orthorhombic As2CuSr in No. 63 / DFT-r2SCAN / G: 29.8 GPa / Young's modulus: 78.1 GPa / Poisson ratio (ν): 0.31 / density: 5.90 g cm⁻³ / hydrostatic bulk modulus: 69.3 GPa / A^U: 0.94
orthorhombic AlAu2Sr in No. 62 / DFT-r2SCAN / absorptive part of the interband relative permittivity at 3 eV: 8.8 / absorptive part of the interband relative permittivity at 5 eV: 5.1
orthorhombic Cu2GaLa2 in No. 71 / DFT-r2SCAN / B_0: 64 GPa
tetragonal MgMnPd2 in No. 139 / DFT-r2SCAN / largest sphere-integrated spin magnetisation: 4.18 μB
rhombohedral PtO2 (platinum(IV) oxide) in No. 166 / r2SCAN+rVV10 shifted to the HSE06 gap / static refractive index n(0): 2.44 / high-frequency relative permittivity: 5.94 / n at 589 nm: 2.56 / long-wavelength birefringence: 0.599 / refractive-index anisotropy at 589 nm: 0.680 / Abbe no.: 16
Sc5CN4 in I4/m / DFT-r2SCAN / B_0: 201 GPa
K2BiInO4 in P2/m / r2SCAN shifted to the HSE06 gap / static refractive index n(0): 2.08 / high-frequency relative permittivity: 4.34 / n at 589 nm: 2.17 / long-wavelength birefringence: 0.161 / refractive-index anisotropy at 589 nm: 0.180 / Abbe no.: 17
tetragonal AlAu4Ba2Ge3 in No. 115 / DFT-r2SCAN / Ba 5d PDOS at E_F (states/eV/Ba atom): 0.47 / Au 5d PDOS at E_F (states/eV/Au atom): 0.12 / Al 3p PDOS at E_F (states/eV/Al atom): 0.50 / Ge 4s PDOS at E_F (states/eV/Ge atom): 0.048 / Ge 4p PDOS at E_F (states/eV/Ge atom): 0.52
tetragonal CdGa4In5 in No. 123 / DFT-r2SCAN / absorptive part of the interband relative permittivity at 3 eV: 4.5 / absorptive part of the interband relative permittivity at 5 eV: 0.95
trigonal CsO8S2Tl in No. 147 / DFT-r2SCAN / Bader volume averaged over Cs sites: 36.5 Å3 / Bader volume averaged over Tl sites: 15.1 Å3 / Bader volume averaged over S sites: 3.6 Å3 / Bader volume averaged over O sites: 16.3 Å3
rhombohedral Li3Se8Tm3Zr in No. 166 / DFT-r2SCAN (remark: 4f levels left out) / computed direct band gap: 1.60 eV
tetragonal BaOSrTe in No. 129 / r2SCAN+rVV10 / Sr quadrupolar coupling magnitude: 75.7 MHz / highest nuclear quadrupole resonance frequency of strontium: 12.6 MHz / V_zz(O): -2.01 ×10²¹ V/m² / O-site field-gradient asymmetry parameter: 0.00 / O quadrupolar coupling magnitude: 1.25 MHz / highest nuclear quadrupole resonance frequency of oxygen: 0.374 MHz
tetragonal Cl5ORb2U in No. 107 / r2SCAN+U / valence-band separation E_v1 − E_v2 within the VBM spin channel: 1.12 eV / depth of the opposite-spin valence-band top below the VBM: 1.06 eV
orthorhombic MnTi2Zr in No. 71 / DFT-r2SCAN / B_0: 132 GPa
tetragonal B2BeIr5Mg2 in No. 127 / DFT-r2SCAN / E_form: -0.56 eV atom⁻¹
orthorhombic BCV2 in No. 63 / DFT-r2SCAN / reflectivity (450 nm): 46 % / reflectivity (550 nm): 52 % / reflectivity (633 nm): 58 % / reflectivity (650 nm): 59 %
BiRhTeO6 in P-31c / DFT-r2SCAN / energy separation ΔE to the next valence band: 0.17 eV
Mn2Ti3V(PO4)6 in P1 / r2SCAN+U / electron effective mass m_n* (density of states): 17 m0 / effective DOS N_c (T = 300 K): 1.7e+21 cm^-3 / energy offset of the next same-spin conduction band: 0.01 eV / density of states effective mass of holes: 17 m0 / effective density of states for holes at room temperature: 1.7e+21 cm^-3 / valence-band separation E_v1 − E_v2 within the VBM spin channel: 0.86 eV
tetragonal AlAu4Ba2Ga3 in No. 115 / DFT-r2SCAN / ε_1 at 633 nm: -11 / absorptive part ε_2 of the complex permittivity for 633 nm light: 23
rhombohedral CuO6PtSr2 in No. 148 / DFT-r2SCAN / μ_0M_s: 0.29 T / degree of spin polarisation at the Fermi energy: -99 %
monoclinic LaMg2Ni2 in No. 12 / DFT-r2SCAN / elastic constant C46: -6.7 GPa
V2Mo3Cr in Cmmm / DFT-r2SCAN / absorptive part of the interband relative permittivity at 0.5 eV: 39 / absorptive part of the interband relative permittivity at 0.75 eV: 38 / absorptive part of the interband relative permittivity at 1 eV: 40 / absorptive part of the interband relative permittivity at 1.25 eV: 40 / absorptive part of the interband relative permittivity at 1.5 eV: 33 / absorptive part of the interband relative permittivity at 2 eV: 31
monoclinic Cu3F6KO8P3 in No. 15 / r2SCAN+U / V_zz(K): -2.98 ×10²¹ V/m² / K-site field-gradient asymmetry parameter: 0.09 / K quadrupolar coupling magnitude: 4.35 MHz / highest nuclear quadrupole resonance frequency of potassium: 2.18 MHz
orthorhombic In2SrZn in No. 63 / DFT-r2SCAN / resistivity–mean free path product along the worst axis: 22.1 ×10⁻¹⁶ Ω m²